DFT results

Formula, Symmetry, Theory, Maximum atomic magnetic moment μ_max [μB], Magnetic polarization J [T], Unsigned degree of spin polarisation at E_F [%]
Mg16Co15Ge16As, No. 121, r2SCAN, 1.13, 0.00, 0.00